{"formula": "the reaction AlClI2* → AlI2* + Cl* on Al/Rh-terminated RhAl(110)", "xc": "RPBE//rev-vdW-DF2", "remark": "this method puts whole depositions too far uphill; a pose with a barely broken bond is lower", "reaction energy E_rxn, non-interacting separate adsorbates [eV]": -0.01}
{"formula": "β-Si3N4(0001) with surface group densities of 6.0 nm⁻² (OH) and 6.0 nm⁻² (NH)", "case": "reaction OH* + Hacac → acac* + H2O (Hacac = acetylacetone (enol)), A = 1.50 nm² per cell", "xc": "optB88-vdW//r2SCAN+rVV10", "remark": "not checked against measurements; the slab has a lower form", "final-state energy with products adsorbed, relative to reactants at infinite separation [eV]": -0.40, "energy of the separated products relative to the separated reactants [eV]": 0.03, "energy of desorption of the volatile product [eV]": 0.43}
{"formula": "H-terminated Si(100)-(2×1), one H per surface dimer atom", "case": "reaction PH3 → PH2* + H* (opening one of the surface's Si-Si bonds), A = 1.18 nm² per cell", "xc": "r2SCAN+rVV10", "remark": "not checked against measurements", "final-state energy with products adsorbed, relative to reactants at infinite separation [eV]": -0.32}
{"formula": "pristine W(110)", "case": "reaction [S]* + MoCp2H2 → H* + [S]MoH(C5H5)2* (MoCp2H2 = bis(cyclopentadienyl)dihydridomolybdenum) at a full inhibitor layer of butanethiol (bound by BuSH → C4H9* + S* + ½ H2; 2.7 per nm²), A = 1.48 nm² per cell", "xc": "r2SCAN+rVV10", "remark": "not checked against measurements", "final-state energy with products adsorbed, relative to reactants at infinite separation [eV]": 0.17, "energy of the separated products relative to the separated reactants [eV]": 3.13}
{"formula": "SiOCH model surface of methylated a-SiO2 (2.8 Si-CH3/nm², 1.4 OH/nm²)", "case": "reaction APTES → C9H22NO3Si* + H* (by N-H scission, opening one of the surface's Si-O bonds; APTES = (3-aminopropyl)triethoxysilane), A = 1.45 nm² per cell", "xc": "optB88-vdW//r2SCAN+rVV10", "remark": "not checked against measurements; one patch of a glass that a learned potential made; the slab may have a lower form", "final-state energy with products adsorbed, relative to reactants at infinite separation [eV]": -1.05}
{"formula": "Co(CO)4(a) → Co(CO)3(a) + CO(a), CoAl(110), Al/Co termination", "xc": "optB88-vdW//rev-vdW-DF2", "remark": "this method puts whole depositions too far uphill", "reaction energy E_rxn, non-interacting separate adsorbates [eV]": -0.86}
{"formula": "the reaction Al(hfac)(CH3)* → Al(hfac)* + CH3* on Ru(0001)", "case": "hfac: hexafluoroacetylacetonate", "xc": "RPBE//rev-vdW-DF2", "remark": "this method puts whole depositions too far uphill", "reaction energy E_rxn, non-interacting separate adsorbates [eV]": 0.54}
{"formula": "conversion of adsorbed CH2C(CH2)O and adsorbed oxygen into adsorbed CH2C(CH)O and adsorbed OH on Cu(111)", "xc": "r2SCAN+rVV10//rev-vdW-DF2", "remark": "not checked against measurements", "reaction energy E_rxn, non-interacting separate adsorbates [eV]": 0.45}
{"formula": "reaction NH3* + I* → NH2* + HI* on the Al/Sc-terminated Al3Sc(111) surface", "xc": "r2SCAN+rVV10//rev-vdW-DF2", "remark": "not checked against measurements", "reaction energy E_rxn, non-interacting separate adsorbates [eV]": 1.49}
{"formula": "the reaction CH2NH* → CHNH* + H* on Si-terminated hexagonal MoSi2(10-11)", "xc": "rev-vdW-DF2", "remark": "not checked against measurements", "reaction energy E_rxn, non-interacting separate adsorbates [eV]": -0.07}
{"formula": "the reaction TiCl* → Ti* + Cl* on Al-terminated γ-TiAl(110)", "xc": "RPBE//rev-vdW-DF2", "remark": "this method puts whole depositions too far uphill", "reaction energy E_rxn, non-interacting separate adsorbates [eV]": 1.01}
{"formula": "adsorbate-free amorphous Al2O3", "case": "reaction O-[C4H12NSi]* + MoO2Cl2 → O-MoOCl2(O[C4H12NSi])* at a full inhibitor layer of (dimethylamino)trimethylsilane (bound by SiMe3(NMe2) → SiC4H12N* + CH3*; 0.9 per nm²), A = 1.11 nm² per cell", "xc": "optB88-vdW//r2SCAN+rVV10", "remark": "not checked against measurements; one patch of a glass that a learned potential made", "final-state energy with products adsorbed, relative to reactants at infinite separation [eV]": -0.85}
{"formula": "the reaction MoO2I2* + BH2* → MoO2I* + BH2I* on Mo(321)", "xc": "r2SCAN+rVV10//rev-vdW-DF2", "remark": "this method puts whole depositions too far uphill", "reaction energy E_rxn, non-interacting separate adsorbates [eV]": 1.32}
{"formula": "methyl-terminated OSG (SiCOH) with Me/Si ≈ 0.67 (Si27C18O45H54 cell)", "case": "reaction Si-O + HBr → Si-Br + H-O of one molecule with one Si-O bond, representative scissile bond of 1.61 Å, attacked Si center 4-fold coordinated by O, departing O 2-fold by Si with a bond angle of 145°", "xc": "r2SCAN on r2SCAN+rVV10 geometries", "remark": "the same calculation in r2SCAN+rVV10 missed its lab check on reaction energies; the glass is a bond-switching model", "reaction energy ΔE referenced to the isolated molecule and the bare glass, negative if favorable [eV]": 0.88}
{"formula": "N2(a) → 2 N(a) step on a CoSi2(111) slab with Si termination", "xc": "rev-vdW-DF2", "remark": "not checked against measurements; the surface itself rearranges", "reaction energy E_rxn, non-interacting separate adsorbates [eV]": 0.89}
{"formula": "TiHNCl* decomposition to TiHCl* + N* on the mixed N–Ti termination of TiN(100)", "xc": "r2SCAN+rVV10//rev-vdW-DF2", "remark": "this method puts whole depositions too far uphill", "reaction energy E_rxn, non-interacting separate adsorbates [eV]": 3.01}
{"formula": "otherwise clean Si(001)-2×1, with its top layer of Ge", "case": "reaction SiH2CH3* → SiH(CH3)* + H* (decomposition of an adsorbed fragment; the group's H moves to a surface Ge atom that is three or more bonds from its site, and its Si atom bonds to a surface Ge atom that is two bonds from its site) at the two atoms of one dimer (Ge-SiH2CH3 and Ge-H), 2.36 nm² cell", "xc": "r2SCAN+rVV10", "remark": "not checked against measurements", "best-site reaction energy to the product, among the sites sampled [eV]": -0.30}
{"formula": "reaction dmap* → CH3N(CH3)CHCH(CH3)O* + H* on Ni/Si-terminated NiSi(111)", "case": "dmap: 1-dimethylamino-2-propoxide", "xc": "r2SCAN+rVV10//rev-vdW-DF2", "remark": "not checked against measurements", "reaction energy E_rxn, non-interacting separate adsorbates [eV]": -0.44}
{"formula": "elementary step CH3N(CH3)CHC(CH2)O* → CH3N(CH2)CHC(CH2)O* + H* on the Ni-terminated (100) surface of δ-Ni2Si (axes b < a < c)", "xc": "RPBE//rev-vdW-DF2", "remark": "not checked against measurements", "reaction energy E_rxn, non-interacting separate adsorbates [eV]": 0.46}
{"formula": "Cu2O(100) surface bearing 5.6 bridging OH groups per nm², representing the native oxide of copper", "case": "reaction O-H* + MoCl5 → O-MoCl4* + HCl at a full inhibitor layer of bis(dimethylamino)dimethylsilane (bound by SiMe2(NMe2)2 + H* → SiC4H12N* + C2H7N; 1.4 per nm²), A = 1.43 nm² per cell", "xc": "rev-vdW-DF2//r2SCAN+rVV10", "remark": "not checked against measurements", "final-state energy with products adsorbed, relative to reactants at infinite separation [eV]": -1.66, "energy of the separated products relative to the separated reactants [eV]": -1.24}
{"formula": "elementary step CoI* → Co* + I* on Co/Si-terminated CoSi(100)", "xc": "rev-vdW-DF2", "remark": "this method puts whole depositions too far uphill", "reaction energy E_rxn, non-interacting separate adsorbates [eV]": 0.77}
{"formula": "elementary step *Hf(NH) → *HfN + *H over Hf/N-terminated HfN(100)", "xc": "RPBE//rev-vdW-DF2", "remark": "this method puts whole depositions too far uphill; the program warned about an electronic state", "reaction energy E_rxn, non-interacting separate adsorbates [eV]": -0.10}
{"formula": "reaction SiH3SiH2SiH2* → SiH2SiH2* + SiH3* on Si/Ti-terminated C54-TiSi2(131) (axes a < b < c)", "xc": "RPBE//rev-vdW-DF2", "remark": "not checked against measurements; a bond is so stretched that an adsorbate may be little more than its pieces", "reaction energy E_rxn, non-interacting separate adsorbates [eV]": -0.66}
{"formula": "amorphous TiO2 with 4.1 OH per nm²", "case": "reaction [C2H5O]* + MoCl5 → Cl* + [C2H5O]MoCl4 at a full inhibitor layer of ethanol (bound by EtOH + OH* → C2H5O* + H2O; 4.1 per nm²), less one molecule per cell,, 1.46 nm² cell", "xc": "r2SCAN+rVV10", "remark": "not checked against measurements; one patch of a glass that a learned potential made", "energy of the separated products relative to the separated reactants [eV]": -0.49}